CaSi2B2O8 (P-1, #2) (T/K = 300) was studied in r²SCAN, where its κL along a equals 4.5 W m⁻¹ K⁻¹, its lattice thermal conductivity κl in the b direction equals 4.1 W m⁻¹ K⁻¹ and its κL,c equals 3.9 W m⁻¹ K⁻¹.
Within r²SCAN, BaSr2CuF8 (P-1) is found to have an energy above hull (E_hull) of 76 meV atom⁻¹, a cohesive energy (E_coh) of 4.95 eV atom⁻¹ and a D_calc of 4.48 g cm⁻³.
SnGeVO6 (P4_2nm, #102) (T/K = 600) was studied in r2SCAN+U, where its κL along a equals 7.0 W m⁻¹ K⁻¹, its lattice thermal conductivity κl in the b direction equals 7.0 W m⁻¹ K⁻¹ and its κL,c equals 8.5 W m⁻¹ K⁻¹.
α-Mg2V2O7 (T/K = 600) was studied in r²SCAN, where its κL along a equals 3.4 W m⁻¹ K⁻¹, its lattice thermal conductivity κl in the b direction equals 3.8 W m⁻¹ K⁻¹ and its κL,c equals 3.5 W m⁻¹ K⁻¹.
Within HSE06, ZnGeO3 (Amm2) is found to have a clamped-ion dielectric permittivity ε(∞) of 2.91, a refractive index of 1.71, a Δn of 0.143, a sub-gap reflectivity R of 0.068 and a clamped-ion polarisability of 6.59 Å³ per formula unit.
Ba2SrBi2 (P-3m1) was studied in r2SCAN+rVV10, where its vibrational free energy F_vib at T = 50 K equals 11 meV atom⁻¹, its vibrational free energy F_vib at T = 100 K equals 0.0 meV atom⁻¹, its vibrational free energy F_vib at T = 200 K equals -37 meV atom⁻¹, its vibrational free energy F_vib at T = 298 K equals -87 meV atom⁻¹, its vibrational free energy F_vib at T = 600 K equals -284 meV atom⁻¹ and its vibrational free energy F_vib at T = 1000 K equals -606 meV atom⁻¹.
Holes in ScAsS3 (Pnma, #62) was studied in HSE06 with spin–orbit coupling, where its S at carrier concentration 1e+18 cm⁻³ and T = 600 K equals 668 uV/K, its S at carrier concentration 1e+19 cm⁻³ and T = 600 K equals 469 uV/K, its S at carrier concentration 1e+20 cm⁻³ and T = 600 K equals 273 uV/K and its S at carrier concentration 1e+21 cm⁻³ and T = 600 K equals 90 uV/K.
TlFeI3 (Pnma, #62) was studied in r2SCAN+U+rVV10 and PBEsol+U, where its clamped-ion dielectric permittivity ε(∞) equals 6.62, its lattice contribution to the permittivity ε_latt equals 9.26, its refractive index equals 2.57, its Δn equals 0.050, its sub-gap reflectivity R equals 0.194 and its clamped-ion polarisability equals 26.2 Å³ per formula unit.
Within HSE06 with spin–orbit coupling, holes in Sr3Bi2 (R-3, #148) is found to have a maximum power factor per unit relaxation time (PF/τ) at 300 K of 4.6 ×10¹⁰ W/(m K² s), a maximum power factor per unit relaxation time (PF/τ) at 600 K of 8.5 ×10¹⁰ W/(m K² s) and a maximum power factor per unit relaxation time (PF/τ) at 900 K of 12 ×10¹⁰ W/(m K² s).
Within r²SCAN, KPtIO6 (P312) (at 300 K) is found to have a median phonon group velocity (heat-carrying modes, minimum-κ direction) of 1.3 km/s and a median phonon scattering time for heat-carrying modes in the direction of poorest heat conduction of 17 ps.
Holes in anatase HfO2 (I41/amd) was studied in HSE06 with spin–orbit coupling, where its S at carrier concentration 1e+18 cm⁻³ and T = 300 K equals 691 uV/K, its S at carrier concentration 1e+19 cm⁻³ and T = 300 K equals 494 uV/K, its S at carrier concentration 1e+20 cm⁻³ and T = 300 K equals 306 uV/K and its S at carrier concentration 1e+21 cm⁻³ and T = 300 K equals 157 uV/K.
coesite (SiO2) (C2/c) was studied in r²SCAN, where its strongest IR peak position equals 1069 cm^-1, its IR intensity of the most intense mode equals 569 km/mol, its sum of IR intensities equals 2534 km/mol and its highest LO frequency of the IR-active modes equals 1264 cm^-1.